formula; symmetry; theory; remark; K_0 [GPa]
Tl2LiMnH6; P-3m1; r2SCAN; -; 20
Ba2AgO3; Immm; HISS; -; 91
RbKZrCl6; I-4; MACE-MPA-0+D3(BJ) (machine-learned potential); -; 14
MnAu5Cu6; Immm; PBEsol; -; 165
tetragonal HfIrRhSn; I-4m2; PBEsol; -; 213
Y3LuSc4In4O2; Amm2; SevenNet-0 (machine-learned potential); -; 75
hexagonal Sc3CoAl3Sn2; P-62m; MACE-MPA-0 (machine-learned potential); -; 81
tetragonal Rb2TeAt6; I4/m; PBEsol; -; 14
rhombohedral Mn3Fe5; R-3m; PET-OMat-S (machine-learned potential); not the ground state; 28
cubic NbCoCuIn; F-43m; MACE-MPA-0 (machine-learned potential); -; 172
rhombohedral ordered Si3.5Ge1.5C2; R3; PET-OMat-S (machine-learned potential); -; 126
Pd7AuAl8; Cm; PET-OMat-S (machine-learned potential); -; 114
EuHg3; P63/mmc; PET-OMat-S (machine-learned potential); not the ground state; 34
tetragonal RuIrO4; I41md; PBEsol; -; 293
hexagonal Rb2NaAs; P63/mmc; PBEsol; -; 15
tetragonal La2IrPd; P4/mmm; PBEsol; -; 92
hexagonal SrCu3Si2; P63/mmc; PBEsol; -; 90
BeHg5Te6; Cm; PBEsol; -; 44
monoclinic Hg3STe2; C2; MACE-MPA-0 (machine-learned potential); -; 16
orthorhombic Zr4Ti4Zn4GaSi3; I222; PET-MAD-S 1.6 (machine-learned potential); -; 116
monoclinic Ba2VSe3S; P21; PET-OMat-S (machine-learned potential); -; 26
Cd5Hg3Te8; P-4; PET-OMat-S (machine-learned potential); -; 33
monoclinic AgPdZnSi2; C2; r2SCAN; -; 108
monoclinic AgCuIn2TeS3; Cm; PET-MAD-S 1.6 (machine-learned potential); -; 56
rhombohedral Au2SnSb; R3m; PBEsol; -; 89
cubic MgAgP; F-43m; PET-OMat-S (machine-learned potential); -; 56
Fe4CoPdNi2; I4mm; PET-OMat-S (machine-learned potential); -; 162
monoclinic Li2IrI5Br; Cm; r2SCAN+D3(BJ); -; 17
rhombohedral Cs3K2AuAs2; R-3m; PBEsol; -; 19
Co2NiCu2; R-3m; PET-OMat-S (machine-learned potential); -; 175
monoclinic BaPd2SnSb; P21/m; PET-OMat-S (machine-learned potential); -; 67
tetragonal AuAsO4; I-4; PBEsol; -; 51